| formula | system | method | remark | result |
|---|---|---|---|---|
| Si dangling bond with mixed Ge/O/Si backbonding near the interface of a HfO2/SiO2 stack on Si0.75Ge0.25(001) pseudomorphic to Si | 0.6 Å into the Si0.75Ge0.25 from interface 1, the upper (001) face of Si0.75Ge0.25 against SiO2, total charge 0, reaction: Si-H + HF → Si-F + H2 | HSE06 | one path at one site in one model; not checked against measurements | reactant-state energy measured from the neutral passivated site and a gas-phase HF molecule at infinite separation 0.67 eV; ΔE of the final state (reference: passivated site alone at q = 0 and free HF) -0.88 eV; reaction energy for infinitely separated reactants and products -1.03 eV |
| Ge dangling bond back-bonded to two Ge and one O near the GeO2/Ge(001) interface | 0.9 Å into the Ge from interface 1, total charge 0, reaction: Ge-H + HF → Ge-F + H2 | RPBE | one path at one site in one model; not checked against measurements | reactant-state energy measured from the neutral passivated site and a gas-phase HF molecule at infinite separation 0.43 eV; E(TS) w.r.t. isolated passivated site (q = 0) + gas-phase HF 1.78 eV; ΔE of the final state (reference: passivated site alone at q = 0 and free HF) 0.35 eV; reaction energy for infinitely separated reactants and products -0.12 eV |
| SiO2 on strained Si0.75Ge0.25(001), lattice-matched in-plane to Si | Si dangling bond (backed by two Si and one Ge, a model of the Pb1 centre) near the interface, 1.0 Å into the Si0.75Ge0.25 from interface 1, total charge 0, reaction: Si-H + HF → Si-F + H2 | HISS | one path at one site in one model; the reactants have a lower arrangement; not checked against measurements | reactant-state energy measured from the neutral passivated site and a gas-phase HF molecule at infinite separation 0.03 eV |
| a C dangling bond (backed by three C, a C on a Si site of the top layer) near the interface of SiO2 on the polar faces of 4H-SiC (model 4) | 0.9 Å into the 4H-SiC from interface 1, the Si face, (0001), of 4H-SiC against SiO2, total charge 0, reaction: C-H + HF → C-F + H2 | r²SCAN | one path at one site in one model; an end point may not be fully relaxed; not checked against measurements | reactant-state energy measured from the neutral passivated site and a gas-phase HF molecule at infinite separation 0.07 eV; ΔE of the final state (reference: passivated site alone at q = 0 and free HF) 1.05 eV; reaction energy for infinitely separated reactants and products 0.86 eV |
| Si dangling bond with two Si and one O back bonds near the interface of Si(001) with a HfO2/SiO2 stack | 0.6 Å into the Si from interface 1, the upper (001) face of Si against SiO2, total charge 0, reaction: Si-H + HF → Si-F + H2 | HSE06 | one path at one site in one model; not checked against measurements | reactant-state energy measured from the neutral passivated site and a gas-phase HF molecule at infinite separation 0.64 eV; E(TS) w.r.t. isolated passivated site (q = 0) + gas-phase HF 1.43 eV; ΔE of the final state (reference: passivated site alone at q = 0 and free HF) -1.24 eV; reaction energy for infinitely separated reactants and products -1.03 eV |
| Ga DB (As_2O back-bonded) near Al2O3/GaAs(001) with Ga termination | 0.8 Å into the GaAs from interface 1, the upper cation-terminated (001) face of GaAs against Al2O3, total charge 0, reaction: Ga-H + HF → Ga-F + H2 | r2SCAN+rVV10 | one path at one site in one model; the start is hardly a minimum; not checked against measurements | reactant-state energy measured from the neutral passivated site and a gas-phase HF molecule at infinite separation 0.62 eV |
| Si2N2O on a Si(001) substrate | Si dangling bond (backed by three Si, a centre of the Pb family) near the interface, 0.8 Å into the Si from interface 1, total charge 0, reaction: Si-H + HF → Si-F + H2 | RPBE | one path at one site in one model; an end point may not be fully relaxed; not checked against measurements | reactant-state energy measured from the neutral passivated site and a gas-phase HF molecule at infinite separation 1.21 eV; E(TS) w.r.t. isolated passivated site (q = 0) + gas-phase HF 1.41 eV; ΔE of the final state (reference: passivated site alone at q = 0 and free HF) 0.39 eV; reaction energy for infinitely separated reactants and products -0.61 eV |
| N3≡Ga• dangling bond near the SiO2/GaN polar-face interfaces | 0.7 Å into the GaN from interface 1, the Ga face, (0001), of GaN against SiO2, total charge 0, reaction: Ga-H + HF → Ga-F + H2 | HISS | one path at one site in one model; the H2 is bound to the site; an end point may not be fully relaxed; not checked against measurements | reactant-state energy measured from the neutral passivated site and a gas-phase HF molecule at infinite separation -0.06 eV; reaction energy for infinitely separated reactants and products -0.50 eV |